Computed values

HSE predicts that Na4UO5 (space group I4/m) has a computed largest spacing between adjacent energy levels near the Fermi level of 4.143 eV and a computed gap between the highest occupied and lowest unoccupied levels of 4.143 eV.